| Formula | System | Functional | Remark | ΔBE(In 3d5/2) vs. the substrate peak [eV] | Initial-state term of ΔEB(In 3d5/2) relative to the substrate line [eV] | Core-hole screening contribution to the In 3d5/2 BE shift relative to the substrate signal [eV] |
|---|---|---|---|---|---|---|
| hydroxylated bixbyite In2O3(111), with 3.4 bridging OH per nm² | surface In atom (bonded to 5 O; 1.5 Å below the adsorbate-free surface's top heavy atom) beside the adsorbed product of the step O-H* + GaEt3 → O-GaEt2* + C2H6, coverage 0.56 per nm² | r2SCAN ΔSCF on r2SCAN+rVV10 geometries | its lab check passed, but had no case like this; the product may have lower forms | 0.50 | 0.46 | 0.04 |